Calculated properties

Within DFT-r2SCAN, Rb4Li2Pr4Bi5 in P-3m1 is found to have a formation energy of -0.81 eV/atom.